Computed values

* Au at the Σ3 (112)[1-10] symmetric tilt grain boundary of bcc Mo, one solute per 0.73 nm² of boundary area: r2SCAN meta-GGA (remark: only its sign was checked against measurements) solute-induced change in the work of separation per solute atom in the Rice-Wang model, solute staying where cleavage leaves it (negative = embrittling) -1.32 eV, solute-induced change in work of separation, without solute migration to a more stable surface site -0.29 J m⁻²